SnGeSi (C2/m, no. 12), ε_biax = -0.8% in the (100) plane
functional: HSE06
remark: without LO-TO splitting
top zone-centre optical mode: 448 cm^-1

ZrGe2 (zirconium digermanide) (Cmcm, no. 63)
functional: PBEsol
remark: without LO-TO splitting
top zone-centre optical mode: 256 cm^-1

HfPtPd2 (P4/mmm, no. 123)
functional: MACE-MPA-0 (machine-learned potential)
remark: without LO-TO splitting
top zone-centre optical mode: 199 cm^-1

BaZnBO3F (P-6, no. 174), ε_biax = +1% in the (11-20) plane
functional: r2SCAN
remark: without LO-TO splitting
top zone-centre optical mode: 1248 cm^-1

Al2BP3 (I-4m2)
functional: PET-OMAD-S (machine-learned potential)
remark: without LO-TO splitting
top zone-centre optical mode: 639 cm^-1

Ti2S (P6_3/mmc, no. 194), same cell size and shape as Ti2Se
functional: HSE06
remark: without LO-TO splitting
top zone-centre optical mode: 301 cm^-1

ZrVI6 (P-31m, no. 162), P = 2 GPa
functional: PET-OMat-S+D3(BJ) (machine-learned potential)
remark: not the ground state; without LO-TO splitting
top zone-centre optical mode: 231 cm^-1

Li3Sn (Fm-3m, no. 225), P = 3 GPa
functional: BEEF-vdW
remark: doubtful: the result may have an error that comes from the set-up or the analysis; without LO-TO splitting
top zone-centre optical mode: 475 cm^-1

GeSb2Se2Te2 (R-3m, no. 166), ε_biax = -2% in the (10-10) plane
functional: r2SCAN
remark: without LO-TO splitting
top zone-centre optical mode: 177 cm^-1

TlAsF6 (R-3)
functional: r2SCAN
remark: without LO-TO splitting
top zone-centre optical mode: 665 cm^-1

Na2InBiIBr5 (P1, no. 1)
functional: r2SCAN
remark: without LO-TO splitting
top zone-centre optical mode: 160 cm^-1

ordered GeSe0.25Te0.75 (P4/mmm, no. 123)
functional: PET-OMAD-S (machine-learned potential)
remark: without LO-TO splitting
top zone-centre optical mode: 143 cm^-1

TiRh2Ge2 (I4/mmm, no. 139), ε_biax = +3% in the (001) plane
functional: PET-OMat-S (machine-learned potential)
remark: without LO-TO splitting
top zone-centre optical mode: 313 cm^-1

Mo2P3 (P-6m2, no. 187), ε_biax = +2.25% in the (0001) plane
functional: PET-MAD-S 1.6 (machine-learned potential)
remark: without LO-TO splitting
top zone-centre optical mode: 545 cm^-1

Be2CdZnSe2S2 (C2)
functional: PET-MAD-S 1.6 (machine-learned potential)
remark: without LO-TO splitting
top zone-centre optical mode: 545 cm^-1

Ca2Ag3Sn (R-3m, no. 166)
functional: SevenNet-l3i5 (machine-learned potential)
remark: without LO-TO splitting
top zone-centre optical mode: 150 cm^-1